Calculated properties

compound & symmetry & case & theory & remark & formation energy [eV] \\
\hline
TaV$_2$Mn$_3$ & P4/mmm, tetragonal & neutral B at an interstitial site, pure-element reservoirs, 24-atom supercell & r2SCAN+rVV10 & - & 1.8 \\
NbW4Mo5 & P4/mmm & neutral Mo-on-Nb antisite, 40-atom cell, from the pure elements & r²SCAN & - & 0.4 \\
BaSrZnAl & R3m, rhombohedral & neutral Ba antisite on the Sr site, pure-element reservoirs, 28-atom supercell & SevenNet-0 (machine-learned potential) & - & -0.1 \\
Cs2BaThS4 & P2/m & neutral Cs vacancy (site 1 of 2), 32-atom cell, from the pure elements & r2SCAN+D4 & - & 3.5 \\
Sc$_5$ZrP$_6$ & C2/m, monoclinic & neutral P vacancy (site 2 of 2), pure-element reservoirs, 36-atom supercell & r²SCAN & - & 3.5 \\
Cd$_2$ZnS$_2$Se & R3, rhombohedral & neutral Zn vacancy (next to 4 S), pure-element reservoirs, 48-atom supercell & r²SCAN & - & 4.3 \\
In$_3$Al$_3$P$_5$Sb & Cm, monoclinic & neutral Li at an interstitial site, pure-element reservoirs, 36-atom supercell & LDA & doubtful: it includes the strain energy of another functional's geometry & -0.1 \\
Hf$_2$IrAl$_3$ & R$\bar{3}$m, rhombohedral & neutral Hf antisite on the Ir site, pure-element reservoirs, 24-atom supercell & MACE-MPA-0 (machine-learned potential) & - & 2.5 \\
Ir$_3$B$_2$ & Fdd2, orthorhombic & neutral Ir vacancy (site 1 of 2), supercell size: 30 atoms, chemical potential limit: B-rich & r²SCAN & - & 1.3 \\
Mg5Pt6Al & Immm & neutral Mg vacancy (site 1 of 3), 24-atom cell, from the pure elements & r²SCAN & - & 2.2 \\
SnGe$_7$C$_2$ & I$\bar{4}$m2, tetragonal & neutral C antisite on the Ge site (site 4 of 4), pure-element reservoirs, 50-atom supercell & r²SCAN & - & 0.1 \\
Zr$_3$Ta$_2$Ti$_3$Si$_8$ & Pm, monoclinic & neutral Zr vacancy (site 1 of 3), pure-element reservoirs, 32-atom supercell & GGA-PBEsol & - & 3.6 \\